Simulation summary

Task: estimate the ωB97M-V//ωB97X-D3(BJ) result for the gas-phase dissociative electron attachment e⁻ + InCl2(NH2) → InCl(NH2) + Cl⁻ (remark: not checked against measurements).
Answer: thermochemical threshold at 0 K 0.30 eV

Q: What does B2GP-PLYP-D3(BJ)//ωB97X-D3(BJ) give for the polar dissociation of an isolated Co(O)H₂ molecule by electron impact to isomerized CoH₂⁺ and O⁻ (remark: not checked against measurements; the double hybrid and the other functionals disagree; spin-contaminated; a species has a lower, rearranged form; the neutral has a lower form)?
A: The thermochemical threshold at 0 K is 7.62 eV.